| crystal | space group | theory | remark | ΔE_mix vs. I4/mmm RbBrF and I4/mmm CsBrF [meV per atom] |
|---|---|---|---|---|
| CsRbBr2F2 | Cmcm | LAK | doubtful: it includes the strain energy of another functional's geometry | 9.855 |